Calculated properties

When orthorhombic GaS6Y3 (space group Cmc21, no. 36) (temperature: 900, carriers: electrons, doping: 19) is calculated with r²SCAN, the μe (AMSET, 900 K, second-best axis) is 3 cm² V⁻¹ s⁻¹, the fraction of electron scattering due to polar phonons in the pure crystal at 900 K is 97 %, the polar optical phonon scattering rate of electrons in the pure crystal at 900 K is 450.2 per ps, the electron drift mobility μ computed using AMSET at a carrier density of 10¹⁹ cm⁻³ and 900 K is 3 cm² V⁻¹ s⁻¹, the electrical conductivity at an electron concentration of 10¹⁹ cm⁻³ and 900 K (AMSET) is 5 S/cm and the (S²σ)_max along the best-performing axis (n-type, T = 900 K, AMSET) is 9.4 μW/(cm K²).
When La3AgSnS7 (space group P63) (temperature: 900, carriers: electrons, doping: 19) is calculated with r²SCAN, the μe (AMSET, 900 K, second-best axis) is 1 cm² V⁻¹ s⁻¹, the fraction of electron scattering due to polar phonons in the pure crystal at 900 K is 91 %, the polar optical phonon scattering rate of electrons in the pure crystal at 900 K is 654.0 per ps, the electron drift mobility μ computed using AMSET at a carrier density of 10¹⁹ cm⁻³ and 900 K is 1 cm² V⁻¹ s⁻¹, the electrical conductivity at an electron concentration of 10¹⁹ cm⁻³ and 900 K (AMSET) is 2 S/cm and the (S²σ)_max along the best-performing axis (n-type, T = 900 K, AMSET) is 7.3 μW/(cm K²).